Simulation summary

LiC9 in P6/mmm
functional: r2SCAN
G-modulus: 118 GPa
Young's modulus: 281 GPa

AlLu in Pm-3m
functional: r2SCAN
G-modulus: 42 GPa
Young's modulus: 106 GPa

Ta5B6 in Cmmm
functional: r2SCAN
G-modulus: 225 GPa
Young's modulus: 541 GPa

rock-salt ZrN
functional: r2SCAN
G-modulus: 157 GPa
Young's modulus: 392 GPa
lab value: shear modulus = 153 GPa (rock salt, average shear modulus), Young's modulus = 510 GPa (fcc)

Fe2LaBaO5 in P4/mmm
functional: r2SCAN
G-modulus: 73 GPa
Young's modulus: 187 GPa

Y2O6 in R-3c
functional: r2SCAN
G-modulus: 73 GPa
Young's modulus: 184 GPa

Co8N in Fm-3m
functional: r2SCAN
G-modulus: 100 GPa
Young's modulus: 261 GPa

Al3Mo in Immm
functional: r2SCAN
G-modulus: 97 GPa
Young's modulus: 239 GPa

Hf3CaRb2O8 in R-3m
functional: r2SCAN
G-modulus: 36 GPa
Young's modulus: 92 GPa

InGeSbO6 in P321
functional: r2SCAN+rVV10
G-modulus: 97 GPa
Young's modulus: 252 GPa

beta-ZrSi
functional: r2SCAN
G-modulus: 98 GPa
Young's modulus: 242 GPa

ordered ZnSn0.5Ge0.5N2 in Pmn2_1
functional: r2SCAN
G-modulus: 85 GPa
Young's modulus: 217 GPa